Computed values

## orthorhombic LiSnAsTe (I212121)
r2SCAN+rVV10 results
bulk modulus B_0: 32 GPa